Simulation summary

- Cl in P21/c: GW (G0W0 from HSE06) calculated direct gap Eg,dir 5.410 eV
- YFeNi4 in F-43m: PET-OMat-S (machine-learned potential) lowest ω_opt(Γ) (< 0 if imaginary) 88.25 cm⁻¹
- GaAl2Bi3 in P3m1: r2SCAN meta-GGA c44 22.09 GPa, Voigt-Reuss-Hill Poisson ratio ν_VRH 0.262, polycrystalline P-wave velocity 3.458 km/s, polycrystalline shear wave velocity 1.963 km/s, elastic Debye temperature θD 204.3 K
- B2 USb: r2SCAN meta-GGA formation energy per atom -0.57 eV per atom [observed: USb (Fm-3m): formation enthalpy = -138.5 kJ/mol, or -0.7177 eV/atom (298.15 K, direct reaction calorimetry)]
- SrCa2In2As4 in P1, ordered, space group P1: r2SCAN meta-GGA (remark: doubtful: it includes the strain energy of another functional's geometry) formation energy per atom -0.98 eV per atom
- Ge8SiC7 in P3m1: r²SCAN+rVV10 formation energy per atom 0.79 eV per atom
- HfTe in I41md: PET-OMat-S (machine-learned potential) atomic volume 23.6 Å³/atom
- NiTeBr in R3m: r²SCAN+rVV10 (remark: doubtful: a missing or small moment may come from starting with too little spin, or none) DOS within ~0.2 eV of EF 0.769 states/eV per atom, average electron speed at the Fermi level 3.343 10⁵ m/s
- GaI2 in Cm: r²SCAN+rVV10 electron band mass 1.00 m_0
- MgCdZn2S4 in I-42m, +0.75% biaxial strain parallel to (001): PET-OMAD-S (machine-learned potential) atomic volume 21.4 Å³/atom
- CdZnS2 in P-4m2, +1.6% biaxial strain parallel to (110): vdW-DF-cx atomic volume 22.2 Å³/atom
- Sc2Al3SiGe in P1: HSE06 hybrid DFT DOS within ~0.4 eV of EF 0.248 states/eV per atom
- Ag in I4/mmm: r2SCAN meta-GGA mass density 10.27 g/cm3, average nearest-neighbour interatomic distance 2.834 Å, a 3.358 Å, unit-cell parameter c 3.093 Å, avg. NN distance at the Ag site (10 neighbors) 2.885 Å [observed: Ag (cubic close-packed, Fm-3m): density = 10.5 g/cm³]
- Pb4S3Te in C2/m, -0.75% uniaxial strain along [100]: r2SCAN meta-GGA electron band mass 0.16 m_0
- CrPd12Zn3 in P4/mmm: DFT (PBEsol) polycrystalline shear wave velocity 2.216 km/s, elastic Debye temperature θD 307.2 K
- RhNi2Cu2Al5 in P4mm: vdW-DF-cx atomic volume 12.6 Å³/atom
- NbSn2PtSe8 in P2/m: rev-vdW-DF2 formation energy per atom -0.41 eV per atom
- MgTiTe2 in P63/mmc, using the MgZrTe2 cell parameters: PET-OMat-S (machine-learned potential) c44 29.83 GPa, Voigt-Reuss-Hill Poisson ratio ν_VRH 0.235, polycrystalline P-wave velocity 3.854 km/s, polycrystalline shear wave velocity 2.268 km/s, elastic Debye temperature θD 254.9 K
- MnIr2Al3 in P4/mmm: vdW-DF-cx net spin moment 0.26 Bohr magnetons per atom
- Co8Fe4GaSi3 in Pm-3m: r2SCAN meta-GGA DOS within ~0.4 eV of EF 0.229 states/eV per atom, spin polarisation near the Fermi level 43.61 %, largest on-site spin moment 3.062 Bohr magnetons
- Pb2Cd2S3Te in P4mm: r2SCAN meta-GGA (remark: doubtful: the gap is so narrow that the bands may be inverted) electron band mass 0.60 m_0
- BaSrAg2Au2Sn2Se8 in P2, -1% biaxial strain parallel to (001): r2SCAN meta-GGA strain energy per atom 0.710 meV per atom, mean in-plane normal stress in the tension-positive convention -0.390 GPa
- CaCoGe in P4/nmm, at 6 GPa: r2SCAN meta-GGA DOS within ~0.2 eV of EF 0.560 states/eV per atom, G_Hill 55.25 GPa, Young's modulus (Voigt–Reuss–Hill average) 140.3 GPa, c11 196.3 GPa, c12 62.99 GPa, c13 68.78 GPa
- L21 UNi2In: DFT-LDA formation energy per atom -0.05 eV per atom